DFT results

| formula | space group | case | functional | remark | result |
|---|---|---|---|---|---|
| second transition state in the aqueous cleavage of the Si-Cl bond of SiCl(OH)2-Cl by water | - | 3 further explicit waters, in pure water, associative path; at this point: Si-Cl breaks and H transfer | B3LYP-D4/C-PCM | a structure keeps a stray imaginary mode | Si-Cl distance (bond to the leaving group) 2.664 Å; magnitude of the imaginary frequency 133 cm-1 |
| gas-phase ion-pair formation e⁻ + Hacnac → CH3NHC(CH2)CHC(O)CH3⁺ (rearranged) + H⁻ + e⁻ | - | parent molecule: 4-methylamino-3-penten-2-one | ωB97M-V//ωB97X-D3(BJ) | not checked against measurements | thermochemical threshold energy at 0 K 9.96 eV |
| O vacancy with two H inside, in amorphous GaZnO (cation ratio Ga:Zn = 2:1) | - | site-averaged value | DD-PBE0 | a learned potential made the glass; not checked against measurements | lowest single-hop barrier (charge 0, H moves among the metals) 0.87 eV; lowest single-hop barrier (charge 0, from two H on metals to H2) 1.48 eV; lowest single-hop barrier (charge 0, from two H on metals to one H on metal and a hydroxyl) 1.87 eV |
| non-crystalline InGaZnO₄ bearing 6.9 surface OH groups per nm² | - | reaction O-InMe(dmp)* + H2O → O-In(OH)(dmp)* + CH4 (co-reactant's ligand exchange; following O-H* + InMe2(dmp) → O-InMe(dmp)* + CH4; the grafted In is bonded to two O of the surface; dmp = 3-dimethylaminopropyl), slab area 1.16 nm² per cell | transition-state theory on rev-vdW-DF2//r2SCAN+rVV10 | r2SCAN+rVV10 missed its lab check on barriers; one patch of a glass that a learned potential made; the barrier may be largely the molecule's release from another site | log10 of the rate of crossing the barrier in s⁻¹ (from the gas at 1 Torr, per free site, 100 °C) -5.9; log10 of the rate of crossing the barrier in s⁻¹ (from the gas at 1 Torr, per free site, 200 °C) -4.2; log10 of the rate of crossing the barrier in s⁻¹ (from the gas at 1 Torr, per free site, 300 °C) -3.0; log10 of the rate of crossing the barrier in s⁻¹ (from the gas at 1 Torr, per free site, 400 °C) -2.2; log10 of the rate constant of crossing the barrier in s⁻¹ (from the adsorbed state, 100 °C) -4.0; log10 of the rate constant of crossing the barrier in s⁻¹ (from the adsorbed state, 200 °C) -0.2 |
| gas-phase reaction NbF4(NH2) → NbF4 + NH2 | - | - | a collision-limit estimate on PBE0-D3(BJ) | not checked against measurements | log10 of an upper bound on the high-pressure rate constant in s⁻¹ (200 °C) -18.3; log10 of an upper bound on the high-pressure rate constant in s⁻¹ (300 °C) -11.9; log10 of an upper bound on the high-pressure rate constant in s⁻¹ (400 °C) -7.4 |
| the 180° domain wall on (10-10) in wurtzite Al0.917Sc0.083N | - | the zigzag inversion boundary IDB*, one random arrangement of 216 sites | LDA on r2SCAN+rVV10 geometries | not checked against measurements | wall energy 219 mJ/m²; mean barrier for the wall to move one step, held flat 489 mJ/m² |
| a-Si₃N₄ with 4.3 NH₂/nm² and 4.3 NH/nm² | - | reaction N-H* + HfCp(NMe2)3 → N-Hf(C5H5)(NMe2)2* + HNMe2 (HfCp(NMe2)3 = (cyclopentadienyl)tris(dimethylamido)hafnium) at a full inhibitor layer of butylamine (bound by BuNH2 → C4H11N*; 1.7 per nm²), less one molecule per cell,, simulation cell cross-section 1.16 nm² | rev-vdW-DF2//r2SCAN+rVV10 | not checked against measurements; a spectator ligand has slipped on or left its metal; its edge-sharing tetrahedra may be unusually reactive; one patch of a glass that a learned potential made; the slab has a lower form | reaction energy (from the separated reactants to the adsorbed products) -0.73 eV |
| rock-salt MgO supercell with 4 of its 16 Mg atoms replaced by Be | - | single SQS, (111) film coherently strained to TiN, space group P1 | HSE06 on r2SCAN+rVV10 geometries | not checked against measurements; for one orientation of the dopants | calculated band gap 6.2 eV |
| gas-phase reaction [La(NHMe)3]2 → 2 La(NHMe)3 | - | - | PBE0-D3(BJ) | not checked against measurements | dissociation enthalpy at 298 K 194.4 kJ/mol; reaction entropy at 298 K and 1 bar 154 J/(mol K) |
| non-crystalline SiO₂ with 4.1 surface OH groups per square nanometer | - | bis(2,4-dimethylpentadienyl)ruthenium adsorbed on a full inhibitor layer of (dimethylamino)trimethylsilane (bound by SiMe3(NMe2) + H* → SiC3H9* + C2H7N; 2.8 per nm²), less one molecule per cell,, simulation cell cross-section 1.45 nm² | ωB97M-V//r2SCAN+rVV10 | not checked against measurements; one patch of a glass that a learned potential made; the slab has a lower form | molecular adsorption energy (negative if bound) -0.85 eV |
| freestanding (100)-oriented monoclinic ZrO₂ (P21/c) thin film with a thickness of 6 cation layers | - | HF uptake: 1 per 28 Å² per face | PBEsol on r2SCAN+rVV10 geometries | not checked against measurements; sensitive to the arrangement of H | magnitude of the difference between its faces' vacuum levels 0.00 eV |
| 5-atom Al cluster on single-layer hexagonal BN | - | lowest in energy among the heaped or upright isomers | r2SCAN+rVV10 | - | shortest Al-Al distance within the cluster 2.47 Å; shortest distance to a surface N atom 3.41 Å; net Hirshfeld spin moment on the cluster 0.9 μB; adhesion energy against the free cluster frozen in this shape (positive if bound) 0.64 eV |
| GaN in the wurtzite structure | - | (0001) film strained biaxially by +2%, no domain walls | DFT-PBEsol | not checked against measurements | piezoelectric constant e33 0.97 C/m²; piezoelectric constant e31 -0.23 C/m²; piezoelectric constant e15 -0.19 C/m²; piezoelectric constant e31,f of a clamped film -0.47 C/m² |
| coincidence interface of Ru(0001) with N-terminated WC-type TaN(0001) | - | lattices matched 16:13 by surface cells, in-plane rotation 13.9°, TaN lattice strained to fit by 2.2% and 2.2% | DFT-r2SCAN | an idealized interface | shortest Ru-N distance across the interface 1.97 Å; shortest Ru-Ta distance across the interface 2.98 Å |
| gas-phase reaction Zn(GeH3)Cl → ZnCl + GeH3 | - | - | ωB97M-V//PBE0-D3(BJ) | - | bond dissociation enthalpy at 298 K 287.3 kJ/mol; Gibbs energy of reaction at 298 K and 1 bar 242 kJ/mol; Gibbs energy of reaction at 500 K and 1 bar 209 kJ/mol; Gibbs energy of reaction at 700 K and 1 bar 178 kJ/mol |
| clean TiN(100) surface | - | tricarbonyl(1,3-cyclohexadiene)ruthenium adsorbed on a full inhibitor layer of butanethiol (bound by BuSH → C4H9S* + ½ H2; 5.6 per nm²), less one molecule per cell,, simulation cell cross-section 1.78 nm² | rev-vdW-DF2//r2SCAN+rVV10 | not checked against measurements; the reference layer relaxed to a lower form | molecular adsorption energy (negative if bound) -0.44 eV |
| Re_1 on W(110) | - | - | RPBE | the same calculation in r2SCAN+rVV10 missed its lab check on metal adatoms | adsorption energy from the free atom (negative if bound) -6.351 eV |
| the aqueous equilibrium [Ru(H2O)6]³⁺ + HPO4²⁻ ⇌ [Ru(HPO4)(H2O)5]⁺ + H2O | - | ligand, in any protonation state: phosphate | PBE0-D3(BJ)/SMD//B3LYP-D4 with no outer waters | the same calculation in ωB97M-V/SMD missed its lab check; the method's mean absolute error on like measurements is 8.8 log units | log10 of the binding constant at 25 °C 28.3 |
| 180° wall with an (110) wall plane in the polar o-phase (Pca2_1) of HfO₂ | - | with the tetragonal pattern kept and the polar layers in register | LDA on r2SCAN+rVV10 geometries | not checked against measurements | wall energy 389.3 mJ/m²; barrier for the whole wall to move one step (with oxygen staying in its cation tetrahedron) 93.0 mJ/m² |
| bare (0001) face of ruthenium | - | reaction Ru(tmm)(CO)3 → Ru(tmm)(CO)3* (between the inhibitors; Ru(tmm)(CO)3 = tricarbonyl(trimethylenemethane)ruthenium) at a full inhibitor layer of 1,2,4-triazole (bound by triazole → C2H3N3*; 3.8 per nm²), less one molecule per cell,, simulation cell cross-section 1.57 nm² | r2SCAN+rVV10 | not checked against measurements; the inhibitors move aside, over an unknown barrier; the top may be a constrained point on the way into the layer | transition-state energy (relative to the separated reactants) -0.69 eV; activation barrier (from the adsorbed state) 0.16 eV |
| Hf₀.₂₅Zr₀.₇₅O₂, polar orthorhombic Pca21 structure, O sublattice 1.56% vacant with no charge compensation | - | stress-free, one Zr₂₄Hf₈O₆₃ SQS, monodomain, 1 = long axis, 3 = polarization direction with fluorite as the nonpolar reference | DFT (LDA) | not checked against measurements | elastic constant C11 405 GPa; elastic constant C22 390 GPa; elastic constant C33 358 GPa; elastic constant C23 130 GPa; elastic constant C13 129 GPa; elastic constant C12 169 GPa |
| clean C54 TiSi₂(001) surface | - | surface Si atom (bonded to 3 Si and 3 Ti, and to O and Ru of the adsorbate; 0.3 Å below the adsorbate-free surface's top heavy atom) beside reacted RuO4 (split into O3Ru (on Si and Ti) and O (on Si and Ti)), adsorbed at an areal density of 0.64/nm² | r2SCAN ΔSCF on r2SCAN+rVV10 geometries | its lab check passed, but had no case like this; the thin slab distorts; the surface is metastable, as it has a lower form; other products may be lower | core-level Si 2p3/2 binding energy (from the Fermi level, calibrated to one measured line) 99.96 eV; core-level Si 2p3/2 binding-energy shift (relative to the substrate's own line) 0.99 eV; initial-state part of the Si 2p3/2 shift (relative to the substrate's own line) 0.71 eV; final-state (screening) part of the Si 2p3/2 shift (relative to the substrate's own line) 0.28 eV |
| ferroelectric LiTaO3 | R3c | interstitial C, with the pure elements as reservoirs | r2SCAN with HSE06 band edges | a lower state may be missing; not checked against measurements | formation energy with Fermi level in mid gap 1.39 eV; most stable charge with Fermi level in mid gap 4 e |
| one Mo atom on free-standing monolayer 1H-WS2 with O in place of one S of the upper face | - | where it lands from above, in a periodic sheet of 81 atoms | r2SCAN+rVV10 | - | highest filled level relative to the vacuum (on the atom's side) -4.83 eV; lowest empty level relative to the vacuum (on the atom's side) -3.78 eV |
| (224̄1)[11̄00] symmetric tilt GB in hcp Ti | - | - | PBEsol + Landauer transport | the same calculation in r2SCAN missed its lab check; its magnetic state is unsure | specific resistance of one spin channel alone (spin up) 1.81 fΩ m²; specific resistance of one spin channel alone (spin down) 1.81 fΩ m² |
| Ga at the Σ3 (111)[1-10] symmetric tilt grain boundary in fcc Cu | - | one solute atom per 0.66 nm² | DFT-r2SCAN | this method missed its lab check | segregation energy from a substitutional site in bulk Cu (negative if bound) (most stable site) 0.00 eV |
| overall reaction WF₆(g) + (7/4) Si₂H₆(g) = WSi₂(s) + (3/2) SiF₄(g) + (21/4) H₂(g) | - | - | r2SCAN+rVV10//rev-vdW-DF2 | this method missed its lab check, putting depositions too far uphill | electronic reaction energy -6.94 eV; reaction free energy with each gas at 1 bar (200 °C) -8.94 eV; reaction free energy with each gas at 1 bar (300 °C) -9.31 eV; reaction free energy with each gas at 1 bar (400 °C) -9.69 eV |
| Mo(110) (clean surface) | - | ordered monolayer of the thiol C8H18S (R-SH → RS* + ½ H2, R = octyl), packing density 4.09 molecules/nm², 2 per supercell | BEEF-vdW on rev-vdW-DF2 geometries | not checked against measurements | reaction energy per molecule (from the uncoated surface and the gas, negative if favourable) -2.67 eV; work function of the uncoated surface 4.80 eV |
| gas-phase DEA reaction GeHF₂Cl + e⁻ → GeF₂Cl + H⁻ | - | - | B2GP-PLYP-D3(BJ)//ωB97X-D3(BJ) | not checked against measurements | thermochemical threshold energy at 0 K 2.95 eV |
| reaction Rh(Me-amd)(CO)2* → Rh(CH3NC(CH3)NCH2)(CO)2* + H* on Rh(111) | - | Me-amd: N,N'-dimethylacetamidinate | rev-vdW-DF2 | - | C-H distance in the transition state (breaking bond) 1.58 Å; magnitude of the transition state's imaginary frequency (rigid slab) 840 cm-1; net Bader charge on the adsorbate in the transition state -0.10 e; zero-point correction to the forward barrier -0.18 eV |
| formation of RhH(CH₂CHCH₂)(SiHCl₂)(CO)₂ from Rh(CH₂CHCH₂)(CO)₂ and SiH₂Cl₂ by gas-phase oxidative addition | - | - | r2SCAN-D4//ωB97X-D3(BJ) | the same calculation in ωB97M-V missed its lab check on activation energies; part of the path wasn't followed, so the barrier may be higher; a lower saddle may exist | activation enthalpy at 298 K (from separated reactants, singlet path) -4.5 kJ/mol |
| reaction Co(iPr-dad)2(g) + SiH3CH3(g) → CoSi(s) + 2 CH3CH(CH3)NCCHNC(CH3)CH3(g) + 1/2 C2H4(g) + 4 H2(g) | - | iPr-dad: 1,4-diisopropyl-1,4-diazabutadiene | rev-vdW-DF2 | this method missed its lab check, putting depositions too far uphill | electronic reaction energy 3.21 eV; reaction free energy with each gas at 1 bar (200 °C) -0.65 eV; reaction free energy with each gas at 1 bar (300 °C) -1.31 eV; reaction free energy with each gas at 1 bar (400 °C) -1.98 eV |